Simulation summary

* trigonal HgAs2O6 [P-31m]: HSE06 hybrid DFT theoretical Eg (direct) 3.52 eV
* monoclinic Si3OCl4 [P21/m]: r2SCAN+D4 enthalpy of formation -1.36 eV atom⁻¹
* Li2CaPH [P4/mmm]: r2SCAN meta-GGA ρ 1.89 g cm⁻³, cohesion energy 2.97 eV atom⁻¹
* tetragonal Cs2UO4 [I4/mmm], temperature: 300: Boltzmann equation in PET-OMat, on a structure that the potential relaxed and DFT didn't off-diagonal share of the lattice thermal conductivity at 300 K in an MLIP-based BTE calculation 6 %, τ_4ph⁻¹/τ_tot⁻¹ for heat-carrying phonons at T = 300 K (machine-learned potential, Boltzmann equation) 11 %, phonon MFP at 50% of cumulative κL at 300 K from the Boltzmann transport equation with an MLIP 10.3 nm
* orthorhombic Mg3Ag2Sn3 [Imm2]: r2SCAN, from the optical spectrum Drude plasma frequency 5.75 eV
* tetragonal Mg2Sn(CN2)N2 [I-4m2]: HSE06 hybrid DFT enthalpy of formation -0.43 eV atom⁻¹
* trigonal LaCd3InSe5 [P3m1]: r2SCAN meta-GGA enthalpy of formation -1.05 eV atom⁻¹
* MoC [I41md]: r2SCAN meta-GGA atomic volume 10.3 Å³ per atom
* AuCu3-type YTl3: r2SCAN, from the optical spectrum Drude plasma frequency 6.52 eV
* cubic LiTiNiGa [F-43m]: r2SCAN+rVV10 enthalpy of formation -0.51 eV atom⁻¹
* Th2AlBi [Fm-3m]: r2SCAN meta-GGA ρ 10.09 g cm⁻³, formation energy with respect to competing phases 353 meV/atom, cohesion energy 4.67 eV atom⁻¹, density of states at the Fermi level 1.49 per eV per atom
* PbAu2Cl8 [I422]: r2SCAN+rVV10 ρ 5.05 g cm⁻³, formation energy with respect to competing phases -16 meV/atom, cohesion energy 2.68 eV atom⁻¹